Compound  Symmetry  Case  Theory  Remark  Seebeck coefficient at 300 K (doping 1e+18 per cm³) [μV/K]  Seebeck coefficient at 300 K (doping 1e+19 per cm³) [μV/K]  Seebeck coefficient at 300 K (doping 1e+20 per cm³) [μV/K]  Seebeck coefficient at 300 K (doping 1e+21 per cm³) [μV/K]
GeSc4Te4  C2/m  valence-band holes  r2SCAN with spin–orbit coupling  The undoped crystal's own electrons and holes change the coefficient by 10 μV/K or more up to 10²⁰ per cm³ at 300 K, up to 10²⁰ at 600 K and up to 10²⁰ at 900 K, and the second set's often at heavier doping and lower temperature too. Those values, of which some even have their sign reversed, hang on the overlap, and on giving electrons and holes the same relaxation time. r2SCAN can close a real gap. HSE06 gives these bands no gap  -20  -20  -17  16